First-principles data

PBE0 run on monoclinic HfO₂, complex formed by the Li interstitial and a substitutional Y impurity at the Hf site (remark: some electrons of Y_Hf–Li_i(-2) may be the host's own) finished: metastable charge-state transition level (1-/2-) referenced to the VBM = 6.01 eV